First-principles data

DFT (r2SCAN) predicts that LiLa2Pt4Ge3 (P-4m2) has an abs. cross section per particle volume (small sphere in water, 400–700 nm) of 19 μm²/μm³ and an abs. cross section per particle volume (small sphere in water, 700–1350 nm) of 8.1 μm²/μm³.